{"compound": "α-cristobalite SiO2(101) with 4.9 NH2 per nm²", "system": "C atom (in C3H9Si; bonded to 3 H and Si; one of 3 alike) of the adsorbed product of the step N-H* + SiMe3(NMe2) → N-SiMe3* + HNMe2, coverage 0.61 per nm²", "method": "HSE06 ΔSCF on r2SCAN+rVV10 geometries", "remark": "not checked against measurements; one of several forms of this termination; the surface is metastable, as it has a lower form; the product may have lower forms", "core-level C 1s binding-energy shift (relative to C bonded to 3 H and Si in gaseous SiMe3(NMe2)) [eV]": -1.11}
{"compound": "amorphous InGaZnO4 generated with a cooling rate of 270 K/ps", "system": "O atom (bonded to 1 In and 2 Ga; 3.31 Å from the defect) at interstitial H (charge -1; as a hydroxyl; nearest metals Ga at 2.3 Å, Ga at 2.6 Å, In at 2.9 Å, Ga at 2.9 Å and Zn at 3.0 Å)", "method": "r²SCAN", "remark": "not checked against measurements; a learned potential made the glass; metals trap two of the electrons, and in HSE06 such forms are almost never as stable as charge +1; includes a lasting rearrangement of the glass; without the cell's charged background, about 0.2 eV higher per unit of positive charge; with the core hole its sign may differ", "initial-state O 1s binding-energy shift (relative to its element's mean in the defect-free film) [eV]": -0.03, "initial-state O 1s binding-energy shift (relative to the same atom without the defect) [eV]": -0.16}